YScRuO6 (P-31c, #163) by r2SCAN meta-GGA → plasma frequency ω_p 1.06 eV, root-mean-square Fermi velocity 1.17 ×10⁵ m/s, ρ_0 × λ 54.8 ×10⁻¹⁶ Ω m², ω_p,min 0.97 eV, largest intraband plasma frequency 1.22 eV, ρλ along the most favorable axis 41.1 ×10⁻¹⁶ Ω m²
PtAgAu (C2/m) by r2SCAN meta-GGA → plasma frequency ω_p 5.62 eV, root-mean-square Fermi velocity 7.07 ×10⁵ m/s, ρ_0 × λ 12.6 ×10⁻¹⁶ Ω m², ω_p,min 4.94 eV, largest intraband plasma frequency 6.17 eV, ρλ along the most favorable axis 11.4 ×10⁻¹⁶ Ω m²
Hf4NiCuP2 (Pm) by r2SCAN meta-GGA → plasma frequency ω_p 3.34 eV, root-mean-square Fermi velocity 3.29 ×10⁵ m/s, ρ_0 × λ 16.1 ×10⁻¹⁶ Ω m², ω_p,min 1.98 eV, largest intraband plasma frequency 4.86 eV, ρλ along the most favorable axis 8.09 ×10⁻¹⁶ Ω m²
Nb2Ir9Cu (P4/mmm, #123) by r2SCAN meta-GGA → plasma frequency ω_p 4.86 eV, root-mean-square Fermi velocity 4.31 ×10⁵ m/s, ρ_0 × λ 9.98 ×10⁻¹⁶ Ω m², ω_p,min 3.67 eV, largest intraband plasma frequency 5.36 eV, ρλ along the most favorable axis 8.05 ×10⁻¹⁶ Ω m²